Crystal & Symmetry & Method & Remark & Result \\
\hline
SnSiN$_{2}$ & No. 46 & r2SCAN & - & cell volume per atom 12.6 Å3/atom \\
Ba$_{4}$ZnAg$_{2}$Al & No. 8 & MACE-MPA-0 (machine-learned potential) & doubtful: it relaxed to a cell whose proportions differ from the given one's by over 8% & formation energy -0.19 eV per atom \\
Sc$_{2}$MgGeO$_{5}$ & No. 156 & revTPSS & - & calculated electronic band gap 2.15 eV \\
Ti$_{2}$HfIr$_{2}$CoAl$_{2}$ & No. 115 & PBEsol & without LO-TO splitting & top zone-centre optical mode 365 cm⁻¹ \\